DFT results

Task: estimate the DFT (PBEsol) result for Fe1 Na1 O3 (space group R-3).
Answer: total magnetic moment per atom 0.0 Bohr magnetons per atom